| Formula | Space group | Case | Method | Result | expt. |
|---|---|---|---|---|---|
| Cu2ScO4 | I41/a, no. 88 | - | r²SCAN | cell parameter a 5.430 angstrom; c lattice constant 9.354 angstrom | - |
| SnF3 | Fm-3m, no. 225 | - | HSE | cell parameter a 8.739 angstrom; density 3.497 g/cc; average nearest-neighbor distance 2.028 angstrom; shortest interatomic distance 1.975 angstrom | a = 8.321 Å (γ, ordered ReO3 type, 497 K, neutron powder diffraction) |
| MoZrSi | Pnma, no. 62 | W incorporated on the Mo sublattice (W_Mo), 12.5% W-doped | r²SCAN | cell parameter a 6.977 angstrom; cell length b 3.530 angstrom; c lattice constant 8.218 angstrom; ⟨d⟩ from the doped site to its 6 NNs 2.636 angstrom; relative variation of the volume per atom -0.012 % | - |
| SnBePAs | I212121, no. 24 | - | r²SCAN | cell parameter a 5.507 angstrom; cell length b 5.510 angstrom; c lattice constant 11.09 angstrom | - |
| Ca3N | P63/mcm | - | r²SCAN | cell parameter a 6.582 angstrom; c lattice constant 6.275 angstrom | - |
| GaAgMg2Se4 | I-42m, no. 121 | - | HSE | cell parameter a 6.019 angstrom; c lattice constant 11.38 angstrom; density 4.368 g/cc; average nearest-neighbor distance 2.490 angstrom; shortest interatomic distance 2.418 angstrom | - |
| MoWNbSe6 | Cm, no. 8 | - | r2SCAN+D3(BJ) | cell parameter a 12.89 angstrom; cell length b 3.363 angstrom; c lattice constant 10.06 angstrom | - |
| BaLiOH | P4/nmm, no. 129 | - | r²SCAN | cell parameter a 3.901 angstrom; c lattice constant 7.676 angstrom | - |